formula  system  functional  remark  passivation reaction energy (negative if exothermic) exchanging atoms with orthorhombic S8 and H2 molecules (Fermi level at mid-gap of 4H-SiC) [eV]  reaction energy of passivation by H2S with 1/2 H2 released (negative if exothermic), EF at mid-gap of 4H-SiC [eV]
near-interface C dangling bond (Si3 backbonds) + SH, SiO2 on polar 4H-SiC  1.0 Å into the 4H-SiC from interface 2, the C face, (000-1), of 4H-SiC against SiO2  HISS  one site in one model; the site was built around H, so may be tight; a lower structure may be missing; its depth differs with its charge; not checked against measurements  0.33  0.83